Simulation summary

formula & space group & case & method & remark & maximum zone-center phonon frequency (no LO-TO splitting) [cm^-1] \\
\hline
RuCoAl & Cmcm, #63 & biaxially strained by -1.6% in the (001) plane & PET-OMat-S (machine-learned potential) & without LO-TO splitting & 392 \\
ScYN2 & Pmmm & - & PET-OMAD-S (machine-learned potential) & without LO-TO splitting & 617 \\
SnGe & P3m1, #156 & at 1.5 GPa & LDA & without LO-TO splitting & 246 \\
Ni2Cd3 & P-3m1, #164 & lattice fixed to that of Pd2Cd3 & r2SCAN & without LO-TO splitting & 160 \\